Computed values

| compound | space group | theory | remark | result |
|---|---|---|---|---|
| GeIn4S3 | I4/mmm, tetragonal | DFT-r2SCAN | metallic, and in good metals electrons carry most of the heat | Pugh ratio (K/G) 1.97; longitudinal speed of sound 4.38 km/s; shear wave velocity 2.41 km/s; vm 2.68 km/s; Debye temperature 285 K; amorphous limit of the lattice thermal conductivity 0.65 W/(m K) |
| Ca3Ni8Zn | R3m, rhombohedral | DFT-r2SCAN | - | Fermi-level density of states 0.69 per eV per atom |
| Cl6CsPbPd | C2, monoclinic | DFT-HSE06 | - | calculated electronic band gap 2.0 eV |
| SrSO4 | I41/a | DFT-HSE06 | - | calculated electronic band gap 8.0 eV |
| BaMgO3Zn | Cmcm, orthorhombic | DFT-r2SCAN | - | volumetric mass density 5.70 g/cm3 |
| Mo4NbW | C2/m, monoclinic | DFT-r2SCAN | - | shear modulus 120 GPa; modulus of elasticity in tension 312 GPa; negative ratio of transverse to axial strain 0.30; volumetric mass density 11.4 g/cm3; hydrostatic bulk modulus 263 GPa; universal anisotropy 0.25 |
| hibonite (Al12CaO19) | - | DFT-r2SCAN | - | ⟨q_Bader⟩(Ca) 1.65 e; ⟨q_Bader⟩(Al) 2.58 e; ⟨q_Bader⟩(O) -1.72 e |
| C12H15NO5 | P21, monoclinic | r2SCAN + spin-orbit coupling | - | VB spin splitting 0.00 meV; CB spin splitting 0.00 meV |
| Cu3Ti4O12 | Im-3 | DFT-HSE06 | - | calculated energy gap for one spin direction 2.61 eV |
| CuNi | I41/amd, tetragonal | DFT-r2SCAN | - | real permittivity ε′ at 633 nm -12; dielectric loss factor ε″ at 633 nm wavelength 18 |
| Co2CrGe | P4/mmm | DFT-r2SCAN | - | mean interband ε″ (800–2500 nm) 25 |
| Ce5Si3 | P63/mcm | DFT-r2SCAN | - | plasma frequency ωp 1.46 eV; RMS Fermi velocity 1.44 ×10⁵ m/s; ρ0λ product 38.8 ×10⁻¹⁶ Ω m²; minimum unscreened plasma frequency 1.02 eV; largest principal plasma frequency 2.07 eV; resistivity scaling figure of merit ρλ for the best axis 20.6 ×10⁻¹⁶ Ω m² |
| O5PbTi2 | Pmmn, orthorhombic | DFT-HSE06 | - | calculated electronic band gap 3.8 eV |
| AlHf4InN2 | P-6m2, hexagonal | DFT-r2SCAN | - | bare intraband plasma frequency ħω_p 3.94 eV; unscreened plasma energy (minimum over polarisation directions) 2.77 eV; lowest plasmon energy 14.75 eV; solar absorptance of an opaque sample 46 %; visible light transmittance of a 10 nm film 23 %; spectral extent of optical hyperbolicity 0.00 eV |
| CaN2Ta | R-3m, rhombohedral | DFT-r2SCAN | - | compression modulus 215 GPa |
| DyPdTl | P-62m, hexagonal | DFT-r2SCAN | - | shear modulus 29.4 GPa; modulus of elasticity in tension 79.8 GPa; negative ratio of transverse to axial strain 0.36; volumetric mass density 11.9 g/cm3; hydrostatic bulk modulus 92.7 GPa; universal anisotropy 0.22 |
| Ga3Y3Zn | C2/m, monoclinic | DFT-r2SCAN | - | magnetic moment per atom 0.1 Bohr magnetons per atom |
| AgCaScSe3 | P21/m, monoclinic | DFT-r2SCAN | - | enthalpy of formation -1.6 eV/atom |
| BeMnRb2S4 | Fddd, orthorhombic | r2SCAN+rVV10 | - | electric field gradient (EFG) Vzz at sulfur nuclei 5.84 ×10²¹ V/m²; asymmetry parameter η of the S EFG tensor 0.12; S quadrupolar coupling magnitude 9.80 MHz; highest pure quadrupole resonance frequency of sulfur 4.91 MHz |
| NiO9Os2Sr3 | P-3m1, trigonal | r2SCAN+U | - | minimum Os–O interatomic distance 1.91 Å; minimum Ni–O interatomic distance 2.03 Å; minimum Sr–O interatomic distance 2.72 Å |
| B4Rh5Y2 | Fmmm, orthorhombic | DFT-r2SCAN | - | compression modulus 200 GPa |
| La4MgPd15 | P4/mmm, tetragonal | DFT-r2SCAN | - | minimum Mg–Pd interatomic distance 2.77 Å; shortest Pd–Pd distance 2.77 Å; minimum La–Pd interatomic distance 2.94 Å |
| NiSi2 | Cmce, orthorhombic | DFT-r2SCAN | - | reflectivity for light of wavelength 450 nm 49 %; reflectivity for light of wavelength 550 nm 47 %; reflectivity for light of wavelength 633 nm 48 %; reflectivity for light of wavelength 650 nm 49 % |
| Li4Pm3TmTe8 | R-3m | r2SCAN+rVV10 | 4f levels left out | calculated electronic band gap 1.1 eV |
| KBeCrS3 | Cmcm | r2SCAN shifted to the HSE06 gap | - | RI (long-wavelength limit) 2.38; ε∞ 5.67; n at 589 nm 2.65; long-wavelength Δn 0.252; birefringence Δn at 589 nm 0.499; E_onset (direct absorption, α = 1/μm) 2.45 eV |
| CaIr2O6 | P-31m, trigonal | DFT-HSE06 | - | calculated Eg (direct) 1.49 eV |
| HfZn2 | P63/mmc | DFT-r2SCAN | - | real permittivity ε′ at 633 nm -1.1; dielectric loss factor ε″ at 633 nm wavelength 15 |
| C9H10BF4NO2 | P-1, triclinic | r2SCAN+rVV10 | - | average electron effective mass 7.60 mₑ |
| Bi3Te | Pmmn | r2SCAN+rVV10 | - | volumetric mass density 9.34 g/cm3 |
| Mg2PdRh2Zn5 | P4/mbm, tetragonal | DFT-r2SCAN | - | average QTAIM atomic volume of Mg 6.2 Å^3; average QTAIM atomic volume of Rh 22.6 Å^3; average QTAIM atomic volume of Pd 20.2 Å^3; average QTAIM atomic volume of Zn 15.3 Å^3 |
| KSr3BiO6 | R-3c | DFT-r2SCAN | - | minimum Bi–O interatomic distance 2.13 Å; minimum Sr–O interatomic distance 2.60 Å; minimum K–O interatomic distance 2.62 Å |
| CuF4Fr | P4/mbm, tetragonal | DFT-r2SCAN | - | Cu 3d electron count per atom (filled states) 8.8; occupied Cu 3d band centre relative to the VBM -2.21 eV; F 2p electron count per atom (filled states) 5.6; occupied F 2p band centre relative to the VBM -2.25 eV |